cerussite (PbCO3) in Pnma by r2SCAN → shear elastic modulus 23 GPa, Young's modulus E 62 GPa
AuW2N3 in P-6m2 by r2SCAN → mean atomic volume 11 Å³/atom
Y6ScMg22 in R3m by r2SCAN → ρ 2.55 g cm⁻³, energy above the convex hull of competing phases 35 meV/atom, cohesive energy per atom 2.34 eV/atom, total density of states (TDOS) at E_F 0.70 per eV per atom
inverse spinel Cd2SnO4 in P4122 by r2SCAN → formation energy per atom -1.5 eV/atom
YZr3N5 in Cm by r2SCAN → magnetic moment per atom 0.0 μB/atom
SrV10O15 in Cmce by r2SCAN+U (remark: the magnetic order is undecided) → largest atom-resolved magnetic moment 1.73 μ_B, saturation magnetic polarisation J_s 0.00 T, energy of the lowest non-ferromagnetic order relative to the ferromagnetic state -58 meV per magnetic atom
YPaAs2 in I41/amd, (001) surface plane by RPBE → RPBE ΔE_ads(*H) 0.19 eV, RPBE adsorption energy of CO -0.67 eV, DFT-RPBE adsorption energy of atomic hydrogen minus that of CO 0.86 eV
Th3SiC in Cmcm, He in an interstitial position (He_i) by PBEsol → binding energy (BE) of one additional He atom -1.67 eV, relaxation volume of one He interstitial 3.8 Å³, change in the cell's net magnetic moment due to a single helium interstitial 0.00 μ_B